Simulation summary

Task: estimate the HSE06 ΔSCF on r2SCAN+rVV10 geometries result for an F atom (bonded to Ge of the surface; F-surface Ge 1.80 Å) of reacted XeF2 (split into Xe (with no bond to the surface) and 2 × F (on Ge)) on Ge(100)-(2×1), with one H on each dimer atom (coverage 0.78 per nm²) (remark: not checked against measurements; other products may be lower).
Answer: F 1s binding energy minus that of F bonded to Xe in gaseous XeF2 -2.74 eV

Q: What does PBEsol ΔSCF on r2SCAN+rVV10 geometries give for a C atom (in a molecule with no bond to the surface; bonded to 3 H and C; one of 2 alike) of intact adsorbed Ru(EtCp)2 on Ru(0001) slab with H adatoms in threefold fcc sites at full monolayer coverage (adsorbed at a surface density of 0.99 × 10¹⁴ per cm²) (remark: not checked against measurements)?
A: The core-level C 1s binding-energy shift (relative to C bonded to 3 H and C in gaseous Ru(EtCp)2, after adding the adsorbate-free surface's work function) is -1.08 eV.

Task: estimate the harmonic transition-state theory on r2SCAN+rVV10//rev-vdW-DF2 result for the reaction Al(EtCp)(CH3)* → Al(CH3)* + (EtCp)* on Al/Co-terminated CoAl(110) (remark: the same calculation in rev-vdW-DF2 missed its lab check on barriers; an adsorbate's ring lies on the surface, and has nearly left its metal; the slab's lower magnetic state isn't used).
Answer: log10 k_f(200 °C) in s⁻¹ 6.1, log10 k_f(300 °C) in s⁻¹ 7.3 and log10 k_f(400 °C) in s⁻¹ 8.2

Task: estimate the HSE06 result for a Cr_{Si} center in sinoite (disilicon dinitride oxide) (charge +1, spin 1/2, about C1 symmetry, nucleus: Si with 1 O at 1.61 Å and 3 N at 1.71 to 1.75 Å, 3.12 Å from the atom with the most spin) (remark: the isotropic part lacks core polarization).
Answer: A_iso(²⁹Si) -21.1 MHz and anisotropic HF interaction constant b for ²⁹Si (defined by A∥ = a + 2b) -1.70 MHz